DFT results

## single adsorbed tantalum atom on (111)-oriented rhodium strained 1.5% in biaxial tension
r2SCAN+rVV10 results
remark: this method missed its lab check on metal adatoms; the slab's magnetism may be an artefact
adatom binding energy relative to the free atom (negative = bound): -8.218 eV